{"formula": "4H-silicon carbide", "case": "Si monovacancy neighboring a H interstitial defect (V_Si–H_i), 4H polytype, charge 0, spin 3/2, on the hexagonal site of Si, about C3v symmetry, nucleus: C with 4 Si at 1.88 to 1.89 Å, 2.91 Å from the atom with the most spin, mean of 3 alike", "xc": "PBEsol on HSE06 geometries", "remark": "a state with opposed spins is lower; not HSE06's ground state", "¹³C Fermi contact term a [MHz]": 4.62, "¹³C anisotropic hyperfine parameter b (A∥ = a + 2b) [MHz]": 1.82, "spin-up minus spin-down electron count in the atom's Voronoi cell [electrons]": 0.051}
{"formula": "β-silicon nitride", "case": "C incorporated on the Si sublattice neighboring a N monovacancy (C_Si–V_N), charge -2, spin 1/2, on the N site with 3 Si at a mean 1.74 Å, about C1 symmetry, nucleus: C with 2 N at 1.45 to 1.47 Å and 1 Si at 1.97 Å, part of the defect and with the most spin", "xc": "hybrid DFT (HSE06)", "¹³C Fermi contact term a [MHz]": 200, "¹³C anisotropic hyperfine parameter b (A∥ = a + 2b) [MHz]": 73.5, "spin-up minus spin-down electron count in the atom's Voronoi cell [electrons]": 0.696, "Ns↑ − Ns↓ in the atom's PAW sphere [electrons]": 0.040, "p-orbital spin population in the atom's PAW sphere [electrons]": 0.388}
{"formula": "cubic diamond (carbon)", "case": "divacancy (V_C–V_C), charge 0, spin 1, about C2 symmetry, nucleus: C with 3 C at 1.49 to 1.51 Å, with the most spin, mean of 2 alike", "xc": "r2SCAN on HSE06 geometries", "remark": "the ground state is unsure; may be spin-contaminated; in a test radical the isotropic part was over 25% off the all-electron value", "¹³C Fermi contact term a [MHz]": 128, "¹³C anisotropic hyperfine parameter b (A∥ = a + 2b) [MHz]": 31.1}
{"formula": "alpha-aluminum oxide", "case": "C incorporated on the Al sublattice neighboring an O monovacancy (C_Al–V_O), charge 0, spin 1/2, about C1 symmetry, nucleus: C with 2 O at 1.47 Å and 1 Al at 2.23 Å, part of the defect and with the most spin", "xc": "hybrid DFT (HSE06)", "remark": "this charge is never the stable one", "¹³C Fermi contact term a [MHz]": 243, "¹³C anisotropic hyperfine parameter b (A∥ = a + 2b) [MHz]": 83.5, "spin-up minus spin-down electron count in the atom's Voronoi cell [electrons]": 0.755, "Ns↑ − Ns↓ in the atom's PAW sphere [electrons]": 0.047, "p-orbital spin population in the atom's PAW sphere [electrons]": 0.428}